Computed values

With rev-vdW-DF2, we obtain for (CH3)2NNH2 on Cl-precovered Ir(111) (7.8 Cl/nm²) (simulation cell of 1.03 nm² in the surface plane) (remark: this method missed its lab check on clean surfaces; the search may have missed a lower arrangement of the layer) a binding energy to the surface (negative if bound) of -1.36 eV and an adsorption energy relative to that on the clean surface (positive = destabilized) of 0.49 eV.
With rev-vdW-DF2//r2SCAN+rVV10, we obtain for EtSH adsorbed on bare amorphous Al2O3 (undissociated, 0.90 molecules/nm²) (remark: not checked against measurements; one small patch, and a learned potential made the glass; at best metastable, as a reacted form is lower in r2SCAN+rVV10) a ΔE_ads (negative means binding) of -1.11 eV.
Calculations on AsH3 adsorbed on the fluorinated wurtzite ZnO(10-10) surface with a surface F density of 11.9 nm⁻² (undissociated, 0.75 molecules/nm²) with ωB97M-V//r2SCAN+rVV10 (remark: not checked against measurements; the surface is metastable, as it has a lower form) yield a ΔE_ads (negative means binding) of -0.50 eV.
With HSE06-D3//r2SCAN+rVV10, we obtain for aminated m-HfO2(001) (3.8 bridging NH2, 3.8 bridging OH per nm²) with adsorbed SiF4 (undissociated, 0.95 molecules/nm²) (remark: not checked against measurements; the surface is metastable, as it has a lower form) a ΔE_ads (negative means binding) of -1.28 eV.
Calculations on MgCp2 adsorbed on 4H-SiC(0001), with one H on each top Si atom (coverage 1.02 per nm², intact) with ωB97M-V//r2SCAN+rVV10 (remark: not checked against measurements) yield a ΔE_ads (negative means binding) of -0.47 eV.
Calculations on Rh(Me-amd)(CO)2 adsorbed on Rh(111) precovered with 10.2 O per nm² (1.57 nm² cell, Me-amd: N,N'-dimethylacetamidinate) with r2SCAN+rVV10//rev-vdW-DF2 (remark: the same calculation in rev-vdW-DF2 missed its lab check on clean surfaces; the slab's lower magnetic state isn't used) yield a binding energy to the surface (negative if bound) of -2.61 eV.
With rev-vdW-DF2, we obtain for cyclo[CH2CH2CH2CH2CH2] adsorbed on Al-terminated NiAl(100) (remark: this method missed its lab check) a binding energy to the surface (negative if bound) of -0.40 eV and a formation energy w.r.t. CH4(g) + H2(g) of 3.06 eV.
With ωB97M-V//r2SCAN+rVV10, we obtain for adsorbed SF6 on clean GaAs(110) (undissociated, 0.74 molecules/nm²) (remark: the same calculation in r2SCAN+rVV10 missed its lab check; at best metastable, as a reacted form is lower in r2SCAN+rVV10) a ΔE_ads (negative means binding) of -0.30 eV.
With RPBE//rev-vdW-DF2, we obtain for Mo(CH2CHCHCH2)3 adsorbed on Mo(110) precovered with 9.1 CO per nm² (1.75 nm² cell) (remark: the same calculation in rev-vdW-DF2 missed its lab check on clean surfaces; the program warned about an electronic state; includes a transfer of charge that depends on the cell, and is probably overstated) a binding energy to the surface (negative if bound) of -0.33 eV.
With HSE06-D3//r2SCAN+rVV10, we obtain for Mo(CO)6 adsorbed on fluorinated bixbyite Y2O3(111), with 3.1 bridging F per nm² (coverage 0.52 per nm², intact) (remark: not checked against measurements; a bond of the surface opens) a ΔE_ads (negative means binding) of -1.29 eV.
Calculations on ZrCp(NMe2)3 adsorbed on Si(111), with one Cl on each top Si atom (coverage 0.87 per nm², intact) with rev-vdW-DF2//r2SCAN+rVV10 (remark: not checked against measurements; the gap nearly closes, so it's sensitive to the cell and method) yield a ΔE_ads (negative means binding) of -0.56 eV.
With ωB97M-V//r2SCAN+rVV10, we obtain for CF2 on AlN(0001) with 0.75 F per top Al atom (undissociated, 1.00 molecules/nm²) (remark: not checked against measurements; the slab has an unscreened polarization field; at best metastable, as a reacted form is lower in r2SCAN+rVV10; a bond of the surface opens) a ΔE_ads (negative means binding) of -1.54 eV.
Calculations on MoF5 adsorbed on Si-terminated Mo3Si(110) precovered with 5.2 I per nm² (1.35 nm² cell) with optB88-vdW//rev-vdW-DF2 (remark: the same calculation in rev-vdW-DF2 missed its lab check on clean surfaces) yield a binding energy to the surface (negative if bound) of -2.23 eV.
With r2SCAN+rVV10, we obtain for adsorbed O3 on clean InAs(110) (undissociated, 0.64 molecules/nm²) (remark: this method missed its lab check; at best metastable, as a reacted form is lower in r2SCAN+rVV10; a bond of the surface opens) a ΔE_ads (negative means binding) of -2.32 eV.
Calculations on ZnEt2 adsorbed on bare tetragonal SrTiO3(001), TiO2-ended (undissociated, 0.83 molecules/nm²) with RPBE-D3//r2SCAN+rVV10 (remark: not checked against measurements; the real surface's reconstruction is left out; at best metastable, as a reacted form is lower in r2SCAN+rVV10) yield a ΔE_ads (negative means binding) of -1.17 eV.
Calculations on GaN(10-10) with one NH2 on each top Ga and one H on each top N, with adsorbed ZrCl4 (undissociated, 1.01 molecules/nm²) with ωB97M-V//r2SCAN+rVV10 (remark: not checked against measurements) yield a ΔE_ads (negative means binding) of -2.54 eV.
Calculations on SiHCl3 coadsorbed with a pre-existing C6H6 adlayer (1.7 per nm²) on Si-terminated C54-TiSi2(111) (simulation cell of 1.82 nm² in the surface plane) with optB88-vdW//rev-vdW-DF2 (remark: the same calculation in rev-vdW-DF2 missed its lab check on clean surfaces; an adsorbed state may be short-lived) yield a binding energy to the surface (negative if bound) of -0.67 eV.
Calculations on Hf(NMe2)4 adsorbed on β-Si3N4(10-10) with 4.5 NH2 and 4.5 NH per nm² (undissociated, 0.76 molecules/nm²) with RPBE-D3//r2SCAN+rVV10 (remark: not checked against measurements) yield a ΔE_ads (negative means binding) of -1.03 eV.
With rev-vdW-DF2, we obtain for Al(CH3CH(CH2)CH3)3 adsorbed on Al-terminated θ-CuAl2(001) precovered with 1.6 Me-amd per nm² (1.83 nm² cell, Me-amd: N,N'-dimethylacetamidinate) (remark: this method missed its lab check on clean surfaces) a binding energy to the surface (negative if bound) of -1.47 eV.
With vdW-DF2, we obtain for NO(ads) on clean Cu(100) (undissociated, 0.99 molecules/nm²) (remark: the same calculation in r2SCAN+rVV10 missed its lab check) a ΔE_ads (negative means binding) of -0.81 eV.
With RPBE//rev-vdW-DF2, we obtain for Si2H6 adsorbed on Si-terminated tetragonal WSi2(112) precovered with 9.6 Si per nm² (1.24 nm² cell) (remark: the same calculation in rev-vdW-DF2 missed its lab check on clean surfaces; the surface itself rearranges) a binding energy to the surface (negative if bound) of 0.31 eV and an adsorption energy relative to that on the clean surface (positive = destabilized) of 0.11 eV.
With RPBE//rev-vdW-DF2, we obtain for H2 adsorbed on Ni-terminated δ-Ni2Si(100) (axes b < a < c) precovered with 5.7 SiCl per nm² (1.05 nm² cell) (remark: the same calculation in rev-vdW-DF2 missed its lab check on clean surfaces) a binding energy to the surface (negative if bound) of -0.05 eV and an adsorption energy relative to that on the clean surface (positive = destabilized) of 0.32 eV.
With r2SCAN+rVV10//rev-vdW-DF2, we obtain for RuCl2(CO)3 adsorbed on Ru/Si-terminated CsCl-type RuSi(110) precovered with 6.2 CH3 per nm² (simulation cell of 0.97 nm² in the surface plane) (remark: the same calculation in rev-vdW-DF2 missed its lab check on clean surfaces; the surface itself rearranges; the layer rearranges into a higher form than its reference, and a lower one may exist; an adsorbed state may be short-lived) a binding energy to the surface (negative if bound) of -1.78 eV and an adsorption energy relative to that on the clean surface (positive = destabilized) of 1.59 eV.
Calculations on C2H5OH adsorbed on clean TaC(100) (undissociated, 0.78 molecules/nm²) with vdW-DF2 (remark: the same calculation in r2SCAN+rVV10 missed its lab check) yield a ΔE_ads (negative means binding) of -0.80 eV.
Calculations on HCHO adsorbed on Ru(0001) precovered with 1.9 (MeCp) per nm² (1.59 nm² cell) with RPBE//rev-vdW-DF2 (remark: the same calculation in rev-vdW-DF2 missed its lab check on clean surfaces) yield a binding energy to the surface (negative if bound) of -0.52 eV.
With RPBE//rev-vdW-DF2, we obtain for Si2H6 on the Si-terminated tetragonal MoSi2(112) surface at an initial F coverage of 14.5 atoms/nm² (simulation cell of 1.24 nm² in the surface plane) (remark: the same calculation in rev-vdW-DF2 missed its lab check on clean surfaces; the surface itself rearranges; the layer rearranges into a lower form than its reference; may include a further rebuilding of the surface) a binding energy to the surface (negative if bound) of 0.22 eV and an adsorption energy relative to that on the clean surface (positive = destabilized) of 0.02 eV.
With RPBE//rev-vdW-DF2, we obtain for SiCl4 adsorbed on F-precovered (15.7 nm⁻²) Si-terminated TaSi2(10-12) (simulation cell of 1.53 nm² in the surface plane) (remark: the same calculation in rev-vdW-DF2 missed its lab check on clean surfaces; the surface itself rearranges; the layer rearranges into a lower form than its reference; the layer has a lower arrangement that the search missed; the search may have missed a lower arrangement of the layer; may include a further rebuilding of the surface) a binding energy to the surface (negative if bound) of 0.13 eV and an adsorption energy relative to that on the clean surface (positive = destabilized) of -0.09 eV.
Calculations on WCl5 on the rutile SnO2 (110) surface, bare (undissociated, 0.78 molecules/nm²) with r2SCAN+rVV10 (remark: not checked against measurements; the gap nearly closes, so it's sensitive to the cell and method; depends on the slab's thickness; at best metastable, as a reacted form is lower in r2SCAN+rVV10) yield a ΔE_ads (negative means binding) of -2.34 eV.
With r2SCAN+rVV10, we obtain for adsorption structure of CH3 on bare, non-hydroxylated m-ZrO2(-111) (undissociated, 0.75 molecules/nm²) (remark: not checked against measurements) a ΔE_ads (negative means binding) of -0.48 eV.
With optB88-vdW//rev-vdW-DF2, we obtain for H2O adsorbed on the Al/Cu-terminated (001) surface of η2-CuAl, indexed with b < c < a (remark: the same calculation in rev-vdW-DF2 missed its lab check) a binding energy to the surface (negative if bound) of -0.76 eV.
Calculations on adsorbed Co(CO)4 on CoSi(100) (mixed Co/Si termination, 13.7 Si/nm² preadsorbed) (simulation cell of 1.17 nm² in the surface plane) with optB88-vdW//rev-vdW-DF2 (remark: the same calculation in rev-vdW-DF2 missed its lab check on clean surfaces; the surface itself rearranges) yield a binding energy to the surface (negative if bound) of -2.26 eV.
Calculations on Al(CH3)2Cl adsorbed on Ti-precovered (17.9 nm⁻²) Al-terminated Al3Ti(110) (simulation cell of 1.4 nm² in the surface plane) with RPBE//rev-vdW-DF2 (remark: the same calculation in rev-vdW-DF2 missed its lab check on clean surfaces; the program warned about an electronic state; an adsorbate has partly split; an adsorbed state may be short-lived; it may split as it lands) yield a binding energy to the surface (negative if bound) of -2.57 eV.